1. the reaction Al(CH3)3* → Al(CH3)2* + CH3* on Al/Cu-terminated η2-CuAl(001) (axes b < c < a): optB88-vdW//rev-vdW-DF2 (remark: this method puts whole depositions too far uphill) reaction energy for separately adsorbed reactants and products -0.32 eV
2. free-standing 2H-WSe$_{2}$ monolayer containing Ni_W beside V_Se: hybrid DFT (HSE06) (remark: such values missed their lab check) donor level (+/0) above E$_{v}$ 0.27 eV, donor level (+/0) below E$_{c}$ 1.81 eV, vacuum-referenced (+1/0) charge transition level -5.21 eV, acceptor level (0/−) above E$_{v}$ 1.32 eV, acceptor level (0/−) below E$_{c}$ 0.76 eV, vacuum-referenced (0/-1) charge transition level -4.16 eV
3. Mg diffusion along the (10-11)[1-210] symmetric tilt grain boundary in hcp Ru: RPBE (remark: the same calculation in r2SCAN missed its lab check) relative energy of substitutional Mg, referenced to the most stable Mg state there 0.00 eV, energy of the Mg_Ru–V_Ru pair relative to the most stable Mg state there 1.45 eV
4. gaseous GeF(dmamp), name: (1-dimethylamino-2-methyl-2-propoxo)fluorogermanium: binary-encounter-Bethe (BEB) theory on Hartree-Fock orbitals with an ωB97M-V threshold (remark: this method missed its lab check) total electron ionization (EI) cross-section maximum 22.0 Å²
5. alpha-quartz silica (space group #154), V$_\text{Si}$-H$_\text{i}$ complex, net moment 1 μB in the 0 state and 0 μB in the -1 state, metastable atomic configuration in the 0 and -1 states: DFT (r2SCAN) (remark: such energies were too low in their lab check) vertical emission energy for radiative electron capture at charge state 0 3.11 eV, vertical optical transition energy for electron ionization at q = -1 5.72 eV, vertical emission energy for radiative capture of a hole by the defect in charge state -1 0.88 eV, vertical absorption energy for exciting a valence band electron to the defect at charge 0 3.49 eV
6. A-lanthana, point defect Co$_\text{La}$, spin magnetic moments of 4 and 3 μB in charge states 0 and -1, respectively: DD-r2SCAN acceptor level (0/−) above E$_{v}$ 2.55 eV, acceptor level (0/−) below E$_{c}$ 3.49 eV
7. aqueous conversion of [Cu(NH3)3(H2O)3]³⁺ (octahedral, singlet) to [Cu(NH3)3(H2O)3]³⁺ (octahedral, triplet): ωB97M-V/SMD//B3LYP-D4 with no outer waters (remark: not checked against measurements) standard Gibbs energy change at 25 °C 4.0 kJ mol⁻¹
8. 4H-silicon carbide, complex formed by substitutional vanadium on the Si site and a C vacancy, in the hh configuration (C on h, Si on h), M = 0 μB (q = -1) and 1 μB (q = -2), metastable structure at q = -2: HISS (remark: such values missed their lab check) vertical emission energy for radiative electron capture at charge state -1 0.36 eV, vertical optical transition energy for electron ionization at q = -2 1.13 eV, vertical emission energy for radiative capture of a hole by the defect in charge state -2 2.55 eV, vertical absorption energy for exciting a valence band electron to the defect at charge -1 3.32 eV
9. α-gallium nitride, point defect Na$_\text{i}$, q = +1: hybrid DFT (HSE06) Na–N distance to the 3 nearest N neighbors 2.12 Å, Na–N stretching force constant for the 3 nearest N neighbors 6.0 eV/Å², Na–Ga distance to the 3 nearest Ga neighbors 2.27 Å, Na–Ga stretching force constant for the 3 nearest Ga neighbors 7.8 eV/Å², interatomic distance r between Na and its 4th–6th closest N atoms 2.40 Å, Na–N stretching force constant for the 4th to 6th nearest N atoms 1.0 eV/Å²
10. perovskite-type SrHfO$_{3}$ in which sodium replaces 1 of the strontium atoms and fluorine replaces 1 of the oxygen atoms in 8 formula units, most stable configuration found, stress-free, Pm symmetry, pseudocubic setting (a ≤ b ≤ c): DFT-PBEsol (remark: not checked against measurements) a-axis lattice constant 4.064 Å, b-axis length 4.070 Å, c lattice parameter 4.070 Å, unit-cell volume per formula unit (V/Z) 67.32 Å³, mean octahedron–anion–octahedron bond angle 156.3 deg, largest departure of a unit-cell angle from 90° 0.4 deg
11. W (space group Im-3m), free-standing 1.12 nm thick (110) film, 5 atomic layers, with 7 H atoms/nm² adsorbed in an ordered layer on the top face: PBEsol on rescaled r2SCAN geometries (remark: this method missed its lab check on elements' work functions) electron work function W, mean of the top and bottom sides 4.77 eV
12. Si$_{3}$N$_{4}$(0001) (β phase, NH$_{2}$: 6.0 nm⁻², NH: 6.0 nm⁻²), C atom (in a molecule with no bond to the surface; bonded to O and 2 C; one of 2 alike) of intact adsorbed 2,2,6,6-tetramethyl-3,5-heptanedione (enol), at a coverage of 0.67/nm²: PBEsol ΔSCF on r2SCAN+rVV10 geometries (remark: not checked against measurements; less sure, as electrons probably drifted into a level that the hole pulls down) core-level C 1s binding-energy shift (relative to C bonded to O and 2 C in gaseous Hthd, a mean over 2 such atoms) -0.73 eV